First-principles data

formula & space group & functional & remark & energy of formation [eV/atom] \\
\hline
Mg2B3 & #12 & HSE06 & doubtful: it relaxed to a cell whose proportions differ from the given one's by over 8% & 0.7 \\
A15 Ti3Hg & Pm-3n & LDA & doubtful: it includes the strain energy of another functional's geometry & -0.2 \\
In2Au2SeS3 & #8 & HSE06 & - & -0.5 \\
TiZr2In & #123 & LDA & - & -0.2 \\
ZnGePAs & #9 & WC & - & -0.2 \\
Pb2Sn2STe2Se & #6 & r2SCAN & doubtful: it includes the strain energy of another functional's geometry & -0.4 \\
SnNbHfS6 & #146 & r2SCAN & doubtful: it includes the strain energy of another functional's geometry & -1.1 \\
Pb3SnIr2 & #224 & r2SCAN & - & 0.0 \\
CrVO4-type indium vanadate & - & N12 & - & -2.0 \\
Ga3InPAs3 & #38 & HSE06 & - & -0.4 \\
TaTiSi & P-62m & HSE06 & - & -0.7 \\
Pd3Sn & Pmmn & PBEsol & - & -0.5 \\
Ba2PtAu & Amm2 & HSE06 & - & -0.8 \\
HgSb2 & I4122 & PET-OMat-S (machine-learned potential) & - & 0.1 \\
InBa2O3F & #129 & r2SCAN & - & -2.8 \\
LaSrNS & #160 & PBEsol & - & -1.7 \\